Calculated properties

We ran ωB97X-D3(BJ) on gaseous Pd(PF3)3 (name: tris(trifluorophosphine)palladium) and found that its distance from central Pd to ligand P is 2.247 Å, its minimum bond angle θ(P–Pd–P) is 119 ° and its largest angle subtended at Pd by two P atoms is 121 °.